Calculated properties

When Ag3TaF8 (No. 15) is calculated with DFT (r2SCAN), the mean Bader basin volume (Ag) is 18.8 Å³, the mean Bader basin volume (Ta) is 8.2 Å³ and the mean Bader basin volume (F) is 12.4 Å³.
We ran DFT (r2SCAN) on GdSb2O4I (No. 123) and found that its mean Bader basin volume (Gd) is 13.8 Å³, its mean Bader basin volume (Sb) is 18.5 Å³, its mean Bader basin volume (O) is 13.2 Å³ and its mean Bader basin volume (I) is 37.6 Å³.